## In2KCsSb8 [C2]
HSE06 results
calculated E_g (direct): 1.59 eV

## Sc2SiBSe [P-6m2], (10-13) surface
r²SCAN results
γ_surf: 1.4 J/m2

## Zn2Pt2K [I4/mmm]
r²SCAN results
calculated bandgap: 0.0 eV

## CsGa3Sb4 [C222]
HSE06 results
calculated E_g (direct): 1.23 eV